First-principles data

methylated a-SiO2 (SiOCH model) with 2.8 Si-CH3 and 1.4 OH per nm², tricarbonyl(trimethylenemethane)ruthenium adsorbed on a full inhibitor layer of (tert-butyl)(dimethylamino)dimethylsilane (bound by SiMe2(tBu)(NMe2) + H* → SiC6H15* + C2H7N; 0.7 per nm²), in-plane cell area 1.45 nm² / HSE06-D3(BJ)//r²SCAN+rVV10 (remark: not checked against measurements; one patch of a glass that a learned potential made; the slab may have a lower form) / adsorption energy of the intact molecule, negative when bound -0.64 eV
TiN(111), with a full layer of O in the places of the next N, and H on one O in three, Mo(C6H6)2 adsorbed, 0.93 nm² cell / transition-state theory on rev-vdW-DF2//r²SCAN+rVV10 (remark: not checked against measurements; a structure isn't fully relaxed) / activation energy of non-dissociative desorption at 250 °C (Arrhenius) 0.76 eV / log10 of the first-order rate constant for molecular desorption in s⁻¹ at 150 °C 7.5 / log10 of the first-order rate constant for molecular desorption in s⁻¹ at 250 °C 9.2 / log10 of the first-order rate constant for molecular desorption in s⁻¹ at 350 °C 10.4 / log10 of the first-order rate constant for molecular desorption in s⁻¹ at 450 °C 11.2
amorphous HfO2 surface bearing 6.7 OH groups per nm², HfI4 adsorbed on a full inhibitor layer of acetic acid (bound by AcOH + OH* → C2H3O2* + H2O; 6.7 per nm²), less one molecule per cell,, in-plane cell area 1.19 nm² / HSE06-D3(BJ)//r²SCAN+rVV10 (remark: not checked against measurements; includes a rearrangement of the surface; one patch of a glass that a learned potential made) / adsorption energy of the intact molecule, negative when bound -1.88 eV
Cu (111), bare, reaction Hf(NMe2)4 → C8H23HfN4* + H* (by C-H scission; Hf(NMe2)4 = tetrakis(dimethylamido)hafnium) at a full inhibitor layer of octylphosphonic acid (bound by OctPO3H2 → PC8H18O3* + ½ H2; 5.4 per nm²), less one molecule per cell,, in-plane cell area 1.48 nm² / r²SCAN+rVV10 (remark: not checked against measurements; from a constrained structure, not a true saddle; the inhibitors move aside, over an unknown barrier; the reference layer relaxed to a lower form) / TS energy relative to separated reactants 4.04 eV / reaction barrier from the adsorbed state 4.57 eV
bare W(110), reaction MoOF4 → MoOF3* + F* at a full inhibitor layer of butanethiol (bound by BuSH → C4H9S* + ½ H2; 6.1 per nm²), 1.48 nm² cell, gas at 10 Pa / transition-state theory on rev-vdW-DF2//r²SCAN+rVV10 (remark: not checked against measurements; from a constrained structure, not a true saddle; the adsorbed precursor is ionized, so this holds only at about one per cell; the top may be a constrained point on the way into the layer; with estimated vibrations) / activation energy for reaction out of the adsorbed state from the Arrhenius equation at 400 °C 2.11 eV / log10 of the rate constant from the adsorbed state in s⁻¹ at 400 °C -3.6
bare Ru(0001), reaction [C5H14NSi]* + Hf(OiPr)4 → OiPr* + [C5H14NSi]Hf(OiPr)3* (Hf(OiPr)4 = tetraisopropoxohafnium) at a full inhibitor layer of (dimethylamino)trimethylsilane (bound by SiMe3(NMe2) → SiC5H14N* + ½ H2; 1.9 per nm²), 1.57 nm² cell / rev-vdW-DF2//r²SCAN+rVV10 (remark: not checked against measurements; an unconfirmed saddle) / reaction barrier from the adsorbed state 2.35 eV
Mo (110), bare, MoCl5 adsorbed on a full inhibitor layer of octylphosphonic acid (bound by OctPO3H2 → PC8H18O3* + ½ H2; 5.9 per nm²), in-plane cell area 1.54 nm² / transition-state theory on r²SCAN+rVV10 (remark: not checked against measurements; the adsorbed precursor is ionized, so this holds only at about one per cell; with estimated vibrations) / activation energy of non-dissociative desorption at 400 °C (Arrhenius) 1.11 eV / base-10 logarithm of the Arrhenius A factor for non-dissociative desorption in s⁻¹ at 400 °C 16.8 / log10 of the first-order rate constant for molecular desorption in s⁻¹ at 250 °C 6.1 / log10 of the first-order rate constant for molecular desorption in s⁻¹ at 400 °C 8.5 / log10 of the first-order rate constant for molecular desorption in s⁻¹ at 550 °C 10.0
amorphous MoO3 with 4.1 OH per nm² (a model of molybdenum's native oxide), carrying the product of Ru(dmbd)(CO)3 → Ru(dmbd)(CO)2* + CO, H2 adsorbed, in-plane cell area 1.46 nm² / HSE06-D3(BJ)//r²SCAN+rVV10 (remark: not checked against measurements; one patch of a glass that a learned potential made; the precursor's own reaction is doubtful) / adsorption energy of the intact molecule, negative when bound -0.24 eV